Calculated properties

Within r2SCAN with a full core hole, the O atom (of those within 4 Å) whose 1s level changes most at an O vacancy (charge +2) in amorphous mixed oxide of indium, gallium and zinc in the atomic proportions 1:4:1 (remark: such values missed their lab check; a learned potential made the glass; most sites include a lasting rearrangement of the glass) is found to have a shift in the centre of gravity of the O K-edge absorption with respect to the same atom in the absence of the defect, mean across the 3 sites with 1 Ga and 2 Zn bonded neighbours of 0.11 eV, a shift in the centre of gravity of the O K-edge absorption with respect to the same atom in the absence of the defect, mean across the 3 sites with 2 In and 2 Ga bonded neighbours of -0.18 eV, a shift in the centre of gravity of the O K-edge absorption with respect to the same atom in the absence of the defect, mean across the 5 sites with 1 In and 2 Ga bonded neighbours of 0.18 eV and an O K-edge XANES centre-of-gravity shift relative to the defect-free host at the same atom, averaged over the 3 sites coordinated by 1 In, 1 Ga and 1 Zn of -0.32 eV. Within r2SCAN with half a core hole, the O atom (of those within 4 Å) whose 1s level changes most at an O vacancy (charge 0) in amorphous mixed oxide of indium, gallium and zinc in the atomic proportions 1:1:4 (remark: such values missed their lab check; a learned potential made the glass; some sites may ionize in a larger cell; some sites include a lasting rearrangement of the glass) is found to have an O K-edge absorption centroid shift relative to the same atom without the defect, averaged over 25 sites of -0.13 eV, a change in centroid energy of an atom's O K-edge absorption on introducing the defect, lowest of 25 sites of -0.64 eV, a defect-induced shift of the O K-edge XAS centroid for the same atom (highest of 25 sites) of 0.45 eV, a site-to-site variation in the centroid shift of the oxygen K-edge absorption spectrum (1σ, 25 sites) of 0.21 eV, a shift in the centre of gravity of the O K-edge absorption with respect to the same atom in the absence of the defect, mean across the 5 sites with 1 Ga and 3 Zn bonded neighbours of -0.08 eV and a shift in the centre of gravity of the O K-edge absorption with respect to the same atom in the absence of the defect, mean across the 3 sites with 2 In and 2 Zn bonded neighbours of -0.03 eV.